Calculated properties

1. thermal atomic layer deposition of ruthenium on Ru(10-15) from (ethylbenzene)(1,3-cyclohexadiene)ruthenium and then O2, doses: 10 Pa for 2 s then 100 Pa for 10 s, with 5 s purges, PhEt: ethylbenzene, chd: 1,3-cyclohexadiene: a mean-field microkinetic model on rev-vdW-DF2 (worse than guessing on published processes) (remark: this model missed its lab check; every site acts as a step edge in the model; the precursor already loosens a ligand as it lands; the model has no sink for the precursor's carbon, so any that stays limits growth; saturation is unsure, as dense layers rebuild the surface; unlimited, CVD-like growth from an endless supply of gas) net Ru atom uptake per ALD cycle at 300 °C 290 atoms/nm²